{"formula": "Au3AsS3", "sg": "R3c", "case": "temperature: 600, carriers: electrons, doping: 19", "xc": "r2SCAN's bands with HSE06's correction to the gap (with spin-orbit coupling)", "calculated band gap in the presence of spin-orbit coupling [eV]": 2.16}
{"formula": "MgZn3Be4Te8", "sg": "P-4", "xc": "HSE06", "calculated band gap in the presence of spin-orbit coupling [eV]": 2.50, "crystallographic density Dx [g/cm³]": 5.11, "ΔE vs. competing phases [meV/atom]": 23}